First-principles data

| Crystal | Symmetry | Case | lab value | Method | Remark | Result |
|---|---|---|---|---|---|---|
| monoclinic BaMgIn$_{11}$(001) slab | C2/m, monoclinic | terminated by half a layer of BaIn$_2$ over 2 In | - | DFT-r2SCAN | - | work function 3.26 eV |
| trigonal CsSb(PO$_4$)$_2$ | P$\bar{3}$, trigonal | point defect Tm$_\text{Sb}$ | - | DFT-HSE06 | further charges may be stable; 4f levels left out | transition level above valence band (-1/-2) 1.60 eV; transition level below conduction band (-1/-2) 3.64 eV |
| low cristobalite (silicon(IV) oxide) | - | (101) face, terminated by O over SiO | SiO2 (amorphous): mean surface energy 0.26 J/m² (296 K, total surface energy, anhydrous, heat of solution) | DFT-r2SCAN | - | mean surface energy 1.19 J/m²; empty surface states below conduction bottom 1.35 eV; mean tensile surface stress averaged over directions 0.3 N/m |
| triclinic NaLiB$_2$N$_2$H$_{10}$ | P$\bar{1}$, triclinic | - | - | r2SCAN with HSE06 band edges | only lower bounds | p type limit above valence band 2.87 eV; n type limit below conduction band 0.94 eV |
| monoclinic AuGeAs | C2, monoclinic | point defect H$_\text{i}$ | - | DFT-HSE06 | - | transition level above valence band (+1/0) 0.45 eV; transition level below conduction band (+1/0) 0.00 eV |
| alpha-molybdenum monoboride | - | dilute point defect Ba$_\text{Mo}$ | - | DFT-r2SCAN | with a chemical potential of -0.75 eV for the replaced atom | heat of solution from its element 8.47 eV |
| AlVO4 | P-1 | Si on V's site, site 2i at 0.2 0.1 0.84 | - | r2SCAN with HSE06 band edges | further charges may be stable | unpaired electrons (charge 0) 1; unpaired electrons (charge -1) 0.00 |
| tetragonal ordered Hf$_{0.2}$Zr$_{0.8}$C(101) slab | I4/mmm, tetragonal | terminated by half a layer of Zr over C, Zr, C, Zr, C and Hf and, on the other side, terminated by half a layer of Zr over C, Zr, C and Hf | - | DFT-r2SCAN | - | mean surface energy 3.60 J/m²; mean tensile surface stress averaged over directions 0.3 N/m |
| monoclinic CaBi$_2$O$_4$ | C2/m, monoclinic | point defect V$_\text{O}$, crystallographic site 4i, (x, y, z) = (0.37, 0, 0.04) | - | DD-RSH-CAM | further charges may be stable | transition level above valence band (+2/0) 3.04 eV; transition level below conduction band (+2/0) 0.76 eV |
| cubic Mn$_2$RuSi(111) slab | F$\bar{4}$3m, cubic | terminated by half a layer of Mn over Si and, on the other side, terminated by half a layer of Mn over Mn and Ru | - | DFT-r2SCAN | - | mean surface energy 1.82 J/m²; mean tensile surface stress averaged over directions 1.9 N/m |
| tetragonal Al$_2$TeSe$_2$ | I4$_1$md, tetragonal | point defect Se$_\text{i}$ | - | DFT-HSE06 | - | transition level above valence band (-1/-2) 2.50 eV; transition level below conduction band (-1/-2) 0.79 eV |
| Ge2SiS4 | P21/c | neutral S vacancy, site 4e at 0.07 0.19 0.6, S-rich | - | r2SCAN+rVV10 | - | unrelaxed formation energy 2.84 eV; change of net moment 0.0 μB |